Calculated properties

Compound & Symmetry & Method & Result \\
\hline
orthorhombic CoHfP & Pnma, no. 62 & r²SCAN & EFG Vzz (Hf) -9.13 ×10²¹ V/m²; ηQ(Hf) 0.24; Hf quadrupolar coupling constant CQ (absolute value) 744 MHz; highest Hf NQR frequency 159 MHz; EFG Vzz (Co) 1.94 ×10²¹ V/m²; ηQ(Co) 0.28 \\
monoclinic RaAmP2O8 & C2/c, no. 15 & r²SCAN & EFG Vzz (Ra) -19.6 ×10²¹ V/m²; ηQ(Ra) 0.63; EFG Vzz (P) -0.95 ×10²¹ V/m²; ηQ(P) 0.49 \\
monoclinic PbBAsS4 & P2_1, no. 4 & r2SCAN+rVV10 & EFG Vzz (As) -15.0 ×10²¹ V/m²; ηQ(As) 0.14; As quadrupolar coupling constant CQ (absolute value) 113 MHz; highest As NQR frequency 56.7 MHz \\
rhombohedral FeCr3Ti2 & R-3m, no. 166 & r²SCAN & EFG Vzz (Ti) -0.82 ×10²¹ V/m²; ηQ(Ti) 0.38; Ti quadrupolar coupling constant CQ (absolute value) 4.87 MHz; highest Ti NQR frequency 1.03 MHz; EFG Vzz (Cr) -2.49 ×10²¹ V/m²; ηQ(Cr) 0.14 \\
tetragonal SnCuV2 & P4/mmm, no. 123 & r²SCAN & EFG Vzz (V) -1.42 ×10²¹ V/m²; ηQ(V) 0.94; V quadrupolar coupling constant CQ (absolute value) 1.79 MHz; highest V NQR frequency 0.346 MHz; EFG Vzz (Cu) -4.98 ×10²¹ V/m²; ηQ(Cu) 0.00 \\
monoclinic CoAcCsO4 & P2_1/m, no. 11 & r2SCAN+U & EFG Vzz (Cs) 4.76 ×10²¹ V/m²; ηQ(Cs) 0.33; Cs quadrupolar coupling constant CQ (absolute value) 0.395 MHz; highest Cs NQR frequency 0.084 MHz; EFG Vzz (Co) -5.73 ×10²¹ V/m²; ηQ(Co) 0.16 \\
monoclinic Ag2CsBrCl2 & P2_1/m, no. 11 & r2SCAN+rVV10 & EFG Vzz (Cs) 3.56 ×10²¹ V/m²; ηQ(Cs) 0.84; Cs quadrupolar coupling constant CQ (absolute value) 0.295 MHz; highest Cs NQR frequency 0.058 MHz; EFG Vzz (Ag) 5.37 ×10²¹ V/m²; ηQ(Ag) 0.74 \\
RbAl2Br8 & C2/m & r2SCAN+rVV10 & EFG Vzz (Rb) 1.83 ×10²¹ V/m²; ηQ(Rb) 0.88; Rb quadrupolar coupling constant CQ (absolute value) 5.91 MHz; highest Rb NQR frequency 3.31 MHz; EFG Vzz (Al) 1.66 ×10²¹ V/m²; ηQ(Al) 0.12 \\
orthorhombic AlV5C2 & Immm, no. 71 & r²SCAN & EFG Vzz (Al) 2.32 ×10²¹ V/m²; ηQ(Al) 0.07; Al quadrupolar coupling constant CQ (absolute value) 8.22 MHz; highest Al NQR frequency 2.46 MHz; EFG Vzz (C) -0.10 ×10²¹ V/m²; ηQ(C) 0.72 \\
hexagonal GaY4C2S & P-6m2, no. 187 & r²SCAN & EFG Vzz (Ga) -17.3 ×10²¹ V/m²; ηQ(Ga) 0.00; Ga quadrupolar coupling constant CQ (absolute value) 71.5 MHz; highest Ga NQR frequency 35.7 MHz; EFG Vzz (C) 0.43 ×10²¹ V/m²; ηQ(C) 0.00 \\
tetragonal AuNbHf2 & P4/mmm, no. 123 & r²SCAN & EFG Vzz (Hf) 8.09 ×10²¹ V/m²; ηQ(Hf) 0.00; Hf quadrupolar coupling constant CQ (absolute value) 659 MHz; highest Hf NQR frequency 141 MHz; EFG Vzz (Nb) 11.0 ×10²¹ V/m²; ηQ(Nb) 0.00 \\
triclinic CsRhHF6 & P-1, no. 2 & r²SCAN & EFG Vzz (H) 0.84 ×10²¹ V/m²; ηQ(H) 0.32; H quadrupolar coupling constant CQ (absolute value) 0.058 MHz; highest H NQR frequency 0.048 MHz \\
orthorhombic ZnTi4C2 & Cmcm, no. 63 & r²SCAN & EFG Vzz (Zn) -2.37 ×10²¹ V/m²; ηQ(Zn) 0.75; Zn quadrupolar coupling constant CQ (absolute value) 7.00 MHz; highest Zn NQR frequency 1.93 MHz; EFG Vzz (C) 0.34 ×10²¹ V/m²; ηQ(C) 0.46 \\
K4Re2OCl10 & I4/mmm & r2SCAN+rVV10 & EFG Vzz (Re) -27.5 ×10²¹ V/m²; ηQ(Re) 0.00; Re quadrupolar coupling constant CQ (absolute value) 1290 MHz; highest Re NQR frequency 387 MHz; EFG Vzz (O) 4.12 ×10²¹ V/m²; ηQ(O) 0.02 \\
hexagonal SnPdLa & P-62m, no. 189 & r²SCAN & EFG Vzz (La) -3.20 ×10²¹ V/m²; ηQ(La) 0.97; La quadrupolar coupling constant CQ (absolute value) 15.9 MHz; highest La NQR frequency 3.07 MHz; EFG Vzz (Sn) 10.3 ×10²¹ V/m²; ηQ(Sn) 0.12 \\
Zr7Ag & Fm-3m & r²SCAN & EFG Vzz (Ag) 0.00 ×10²¹ V/m² \\
orthorhombic Al2InPt2PdZr3 & Amm2, no. 38 & r²SCAN & EFG Vzz (Pd) 7.21 ×10²¹ V/m²; ηQ(Pd) 0.33; Pd quadrupolar coupling constant CQ (absolute value) 115 MHz; highest Pd NQR frequency 33.8 MHz; EFG Vzz (In) -5.32 ×10²¹ V/m²; ηQ(In) 0.95 \\
Fe2TiSi & P4/mmm & r²SCAN & EFG Vzz (Fe) -2.05 ×10²¹ V/m²; ηQ(Fe) 0.95; EFG Vzz (Ti) -2.31 ×10²¹ V/m²; ηQ(Ti) 0.00; Ti quadrupolar coupling constant CQ (absolute value) 13.8 MHz; highest Ti NQR frequency 2.96 MHz \\
orthorhombic In2IrY & Cmcm, no. 63 & r²SCAN & EFG Vzz (Y) 10.6 ×10²¹ V/m²; ηQ(Y) 0.86; EFG Vzz (In) 9.40 ×10²¹ V/m²; ηQ(In) 0.37; In quadrupolar coupling constant CQ (absolute value) 176 MHz; highest In NQR frequency 28.9 MHz \\
tetragonal Ga2Ni9Fe & P4/mmm, no. 123 & r²SCAN & EFG Vzz (Fe) 0.66 ×10²¹ V/m²; ηQ(Fe) 0.00; EFG Vzz (Ga) 0.08 ×10²¹ V/m²; ηQ(Ga) 0.00; Ga quadrupolar coupling constant CQ (absolute value) 0.317 MHz; highest Ga NQR frequency 0.158 MHz \\
MoNiB2 & P21/m & r²SCAN & EFG Vzz (Mo) 6.39 ×10²¹ V/m²; ηQ(Mo) 0.85; Mo quadrupolar coupling constant CQ (absolute value) 3.40 MHz; highest Mo NQR frequency 0.921 MHz; EFG Vzz (Ni) 1.23 ×10²¹ V/m²; ηQ(Ni) 0.73 \\
monoclinic Pt2As & C2/m, no. 12 & r²SCAN & EFG Vzz (As) 5.81 ×10²¹ V/m²; ηQ(As) 0.82; As quadrupolar coupling constant CQ (absolute value) 43.7 MHz; highest As NQR frequency 24.2 MHz \\
monoclinic RuCrSr2O6 & C2/m, no. 12 & r2SCAN+U & EFG Vzz (Sr) -1.28 ×10²¹ V/m²; ηQ(Sr) 0.53; Sr quadrupolar coupling constant CQ (absolute value) 9.42 MHz; highest Sr NQR frequency 1.53 MHz; EFG Vzz (Cr) -0.21 ×10²¹ V/m²; ηQ(Cr) 0.74 \\
Sc8Ru2Zn & Imm2 & r²SCAN & EFG Vzz (Ru) 9.51 ×10²¹ V/m²; ηQ(Ru) 0.56; Ru quadrupolar coupling constant CQ (absolute value) 106 MHz; highest Ru NQR frequency 30.1 MHz; EFG Vzz (Zn) -2.92 ×10²¹ V/m²; ηQ(Zn) 0.34 \\
orthorhombic InAg5La12 & Immm, no. 71 & r²SCAN & EFG Vzz (In) 6.59 ×10²¹ V/m²; ηQ(In) 0.91; In quadrupolar coupling constant CQ (absolute value) 123 MHz; highest In NQR frequency 19.1 MHz \\
orthorhombic Y5Sb2P & Pnma, no. 62 & r2SCAN+rVV10 & EFG Vzz (Sb) -6.62 ×10²¹ V/m²; ηQ(Sb) 0.49; Sb quadrupolar coupling constant CQ (absolute value) 86.9 MHz; highest Sb NQR frequency 25.0 MHz; EFG Vzz (P) 2.26 ×10²¹ V/m²; ηQ(P) 0.37 \\
trigonal AlBaSiH & P3m1, no. 156 & r²SCAN & EFG Vzz (Ba) 2.89 ×10²¹ V/m²; ηQ(Ba) 0.00; Ba quadrupolar coupling constant CQ (absolute value) 16.5 MHz; highest Ba NQR frequency 8.25 MHz; EFG Vzz (Al) 1.29 ×10²¹ V/m²; ηQ(Al) 0.00 \\
α-VBiPbO5 & - & r²SCAN & EFG Vzz (Pb) -17.4 ×10²¹ V/m²; ηQ(Pb) 0.43; EFG Vzz (Bi) -67.0 ×10²¹ V/m²; ηQ(Bi) 0.29; Bi quadrupolar coupling constant CQ (absolute value) 684 MHz; highest Bi NQR frequency 113 MHz \\
Zr2FeCo3 & P63/mmc & r²SCAN & EFG Vzz (Zr) 2.31 ×10²¹ V/m²; ηQ(Zr) 0.06; Zr quadrupolar coupling constant CQ (absolute value) 9.82 MHz; highest Zr NQR frequency 2.94 MHz; EFG Vzz (Fe) -3.54 ×10²¹ V/m²; ηQ(Fe) 0.24 \\
Sr2CaPt4Ge3 & P-4m2 & r²SCAN & EFG Vzz (Sr) 3.01 ×10²¹ V/m²; ηQ(Sr) 0.69; Sr quadrupolar coupling constant CQ (absolute value) 22.2 MHz; highest Sr NQR frequency 3.56 MHz; EFG Vzz (Ca) 2.72 ×10²¹ V/m²; ηQ(Ca) 0.00 \\
BaLaAu2Sn2 & P-3m1 & r²SCAN & EFG Vzz (Ba) -3.69 ×10²¹ V/m²; ηQ(Ba) 0.00; Ba quadrupolar coupling constant CQ (absolute value) 21.0 MHz; highest Ba NQR frequency 10.5 MHz; EFG Vzz (La) 5.26 ×10²¹ V/m²; ηQ(La) 0.00 \\
triclinic NbAg7S6 & P1, no. 1 & r²SCAN & EFG Vzz (Nb) 4.44 ×10²¹ V/m²; ηQ(Nb) 0.28; Nb quadrupolar coupling constant CQ (absolute value) 34.3 MHz; highest Nb NQR frequency 5.69 MHz \\